Computed values

Calculations on RuAl(110) on an YF3(010) substrate with r²SCAN+rVV10 (remark: this method failed a lab check: a work of adhesion's change between two substrates) yield a work of separation of 0.50 J/m², a work of adhesion (at most twice the metal's surface energy) of 0.50 J/m² and a contact angle of 144 degrees.